DFT results

Task: estimate the rev-vdW-DF2//r²SCAN+rVV10 result for the reaction C6H9* + H2 → hexyne + H* at a full inhibitor layer of 3-hexyne (bound by hexyne → C6H9* + ½ H2; 3.3 per nm²) on clean Mo(110) (1.54 nm² cell) (remark: r2SCAN+rVV10 missed its lab check on layers' densities and losses; a lower path may exist; the reference surface relaxed to a lower form; the saddle covers only part of the step; the saddle may be that of another motion; the top comes before the co-reactant splits).
Answer: activation barrier (from the adsorbed state) 0.58 eV and transition-state energy (relative to the separated reactants) 0.51 eV

Task: estimate the rev-vdW-DF2//r²SCAN+rVV10 result for the ligand transfer F* + AlCl(CH3)2 → Cl* + AlF(CH3)2, which hands Cl to a top Al atom (originally bonded to 3 O and 3 F) on fluorinated α-Al$_2$O$_3$(0001) with 15.3 F/nm² (1.37 nm² cell) (remark: r2SCAN+rVV10 missed its lab check on barriers; a surface atom is also pulled from its site).
Answer: activation barrier (from the adsorbed state) 1.32 eV, transition-state energy (relative to the separated reactants) 0.98 eV and reverse barrier (from the adsorbed products) 0.36 eV

Q: What does rev-vdW-DF2//r²SCAN+rVV10 give for the reaction Si2H6(g) → Si2H5* + H* (dissociative adsorption) at the two atoms of one dimer (bare Si and bare Si) on clean Si(001)-2×1, with one Sn atom just under the site (2.36 nm² cell) (remark: r2SCAN+rVV10 missed its lab check on barriers)?
A: The activation barrier (from the adsorbed state) is 0.27 eV, the transition-state energy (relative to the separated reactants) is -0.29 eV, the reverse barrier is 1.92 eV and the overall barrier (largest rise from any state to a later one) is 0.27 eV.

Q: What does HSE06-D3(BJ)//r²SCAN+rVV10 give for the reaction N-H* + RuCp2 → N-Ru(C5H5)* + CpH (RuCp2 = bis(cyclopentadienyl)ruthenium) on (0001) surface of β-Si$_3$N$_4$ with 6.0 OH and 6.0 NH groups per square nanometre (1.50 nm² cell) (remark: r2SCAN+rVV10 missed its lab check on barriers; a higher saddle may lie on the way; a lower path may exist; a structure isn't fully relaxed; the slab has a lower form)?
A: The activation barrier (from the adsorbed state) is 2.84 eV and the transition-state energy (relative to the separated reactants) is 2.13 eV.